First-principles data

Within r²SCAN, Hf4Al2CN (P-3m1) is found to have a calculated band gap of 0.00 eV.
GeCO4 (F-43m) was studied in GW (G₀W₀@PBE), where its calculated band gap equals 5.94 eV.
BaSrTi2O6 (Pm) (uniaxial strain ∥ [100]: +3%) was studied in GW (G₀W₀@PBE), where its calculated band gap equals 3.51 eV. Experimentally, Ba0.5Sr0.5TiO3 (alloy, Pm-3m) has an optical gap of 3.96 eV (film).
Within rVV10, Ge2C3 (R3m) (under an applied pressure of 8 GPa) is found to have a calculated band gap of 0.00 eV.
Within HSE06@PBE, Sr2PtSeO6 (I4/m) is found to have a calculated band gap of 0.86 eV.
Within GGA-PBE, Cs2LiLaCl6 (P4/mmm) (biaxially strained by -3% in the (001) plane, cell otherwise fixed) is found to have a calculated band gap of 3.56 eV.
Within HSE06@PBE, BaSnP2O8 (C2/m) is found to have a calculated band gap of 5.87 eV. In experiments on BaSnP2O8 (C2/m), the optical gap is 3.65 eV (UV absorption edge, UV-Vis absorption).
SiO2 (C2/c) was studied in HSE, where its calculated band gap equals 7.33 eV. In experiments on SiO2 (quartz, P3121), the band gap is 9.0 eV (approximate).
Within GGA-PBE, ScGaN2 (P3m1) (same cell size and shape as ScAlN2) is found to have a calculated band gap of 2.28 eV.
Pb4Zn2SeTe5 (Pm) (-1% uniaxial strain along [100]) was studied in PBE0@PBE, where its calculated band gap equals 1.61 eV.
CrTi6C4Al (P-6m2) was studied in r²SCAN, where its calculated band gap equals 0.00 eV.
Within r²SCAN, GeSi3O8 (C2) (-1% biaxial strain in the (001) plane) is found to have a calculated band gap of 5.57 eV.
Within GGA-PBE, aktashite (Cu6Hg3As4S12) (uniaxial strain ∥ [0001]: -2%) is found to have a calculated band gap of 0.46 eV.
Within GGA-PBE, BaNi2GeSn (I4mm) (uniaxial strain ∥ [110]: +1%) is found to have a calculated band gap of 0.00 eV.
Within r²SCAN+rVV10, Na2TaNbO6 (R-3) is found to have a calculated band gap of 2.65 eV.
Within GGA-PBE, CsKSn2Cl6 (P4/mmm) is found to have a calculated band gap of 0.64 eV.